Simulation summary

r2SCAN predicts that the (001) surface of Y2HfS5 (Pnma) has an IP of 6.45 eV. r2SCAN gives Zn2OH(OH) (Pmn21) a G of 31 GPa and a Young modulus of 82 GPa. r2SCAN predicts that HfFeAl (P-62m, hexagonal) has a mean atomic volume of 15.9 Å³ per atom. HSE06 gives CsSbSe<sub>2</sub> (P-3m1, trigonal) a calculated band gap of 2.76 eV. r2SCAN gives Pd8AlSi3 (Pm-3m) an enthalpy of formation of -0.65 eV atom⁻¹. r2SCAN gives Mn<sub>2</sub>SnO<sub>6</sub> (Pbcn, orthorhombic) a crystal density of 6.04 g/cm^3, a decomposition energy (negative if stable) of 43 meV atom⁻¹ and an atomization energy per atom of 4.89 eV atom⁻¹. r2SCAN+U+rVV10 predicts that Ruddlesden–Popper Rb<sub>2</sub>La<sub>2</sub>Ti<sub>3</sub>O<sub>10</sub> has a G of 55.2 GPa and a Young modulus of 143 GPa. r2SCAN predicts that BaAg<sub>7</sub>FeV<sub>7</sub>F<sub>48</sub> (Cm, monoclinic) has an enthalpy of formation of -2.60 eV atom⁻¹. PBEsol gives a (110) slab of sinoite (Si<sub>2</sub>ON<sub>2</sub>) an E<sub>surf</sub> of 1.93 J/m2. r2SCAN predicts that TlHf<sub>4</sub>Zr<sub>2</sub>N<sub>7</sub> (R-3m, rhombohedral) has a net spin moment of 0.00 μB per atom. r2SCAN gives Ta<sub>5</sub>Ge<sub>3</sub> (I4/mcm, tetragonal) a G of 108 GPa and a Young modulus of 276 GPa. r2SCAN+rVV10 predicts that CsTi<sub>2</sub>ZnBi<sub>5</sub> (Cmmm, orthorhombic) (remark: the magnetic order is undecided) has a net spin moment of 0.00 μB per atom. r2SCAN+rVV10 predicts that BaAuC<sub>4</sub> (Pmma, orthorhombic) (spin polarization neglected) has a mean atomic volume of 16.2 Å³ per atom. r2SCAN+rVV10 gives CsPrF4 (Pnma) an incompressibility of 65 GPa. r2SCAN predicts that a (10-14) slab of CoZr<sub>2</sub>N<sub>2</sub>Se<sub>2</sub> (R-3m, rhombohedral) has an E<sub>surf</sub> of 0.83 J/m2. r2SCAN+U+rVV10 gives CuNi<sub>2</sub>(PO<sub>4</sub>)<sub>2</sub> (P2<sub>1</sub>/c, monoclinic) a G of 58 GPa and a Young modulus of 147 GPa. r2SCAN gives a (210) slab of AgMg<sub>8</sub>Cd<sub>7</sub>Te<sub>16</sub> (P1, triclinic) an E<sub>surf</sub> of 0.29 J/m2. r2SCAN predicts that SbO(AsO4) (P212121) (remark: or more) has an effective hole mass m<sub>h</sub>* along the direction of largest mass of 50 m0. BEEF-vdW, on RPBE's structures predicts that a (0001) slab of MgPd<sub>2</sub>Ga (P6<sub>3</sub>/mmc, hexagonal) has a BEEF-vdW hydrogen adsorption energy E<sub>ads</sub> of -0.25 eV, an E<sub>ads</sub> of CO (BEEF-vdW) of -0.68 eV and a BEEF-vdW adsorption energy difference E<sub>ads</sub>(H) − E<sub>ads</sub>(CO) of 0.42 eV. r2SCAN gives a (111) slab of Li<sub>3</sub>Zn<sub>4</sub>NbS<sub>8</sub> (P-4, tetragonal) (remark: may be polar) an E<sub>surf</sub> of 0.52 J/m2. r2SCAN gives a (120) slab of La<sub>4</sub>SnBiON (Pmn2<sub>1</sub>, orthorhombic) a non-dissociative NH<sub>3</sub> adsorption energy with the r2SCAN functional of -0.96 eV. r2SCAN predicts that GdFeO3-type PrTiO<sub>3</sub> has an incompressibility of 177 GPa. RPBE gives a (10-1) slab of Mn<sub>2</sub>Fe<sub>6</sub>GeAs<sub>7</sub> (Pm, monoclinic) (remark: on the second side of (10−1), next to Fe) a RPBE dissociative adsorption energy of H<sub>2</sub> (adjacent fragments) of -0.13 eV. r2SCAN gives the (010) surface of PrFeGe2 (P-1) a work function Φ of 3.25 eV. HSE06 gives CsNb<sub>3</sub>O<sub>6</sub> (R-3, rhombohedral) a calculated band gap of 0.84 eV. r2SCAN+rVV10 gives Ta<sub>4</sub>SeS<sub>7</sub> (P-3m1, trigonal) (remark: the magnetic order is undecided) a net spin moment of 0.00 μB per atom. r2SCAN predicts that CoPt<sub>8</sub> (Immm, orthorhombic) has a largest atomic magnetic moment of 2.33 Bohr magnetons, a saturation magnetisation μ_0M_s of 0.41 T, a spin polarization ratio at the Fermi energy (absolute value) of 15 % and a min(E<sub>non</sub>-FM) − E<sub>FM</sub> of 20 meV per magnetic atom. r2SCAN predicts that a (211) slab of SrCaOBrCl (C2/m, monoclinic) has an E<sub>surf</sub> of 0.41 J/m2. r2SCAN+rVV10 predicts that the (01-18) surface of Na2LuBiTe4 (R-3m) has an IP of 4.93 eV. r2SCAN gives K2(NO2)(NO3) (P1) a mean atomic volume of 16.3 Å³ per atom. r2SCAN predicts that MoRuSi (Pnma, orthorhombic) has a mean atomic volume of 13.9 Å³ per atom. r2SCAN gives ScNiCu<sub>2</sub> (Pmmn, orthorhombic) an incompressibility of 131 GPa.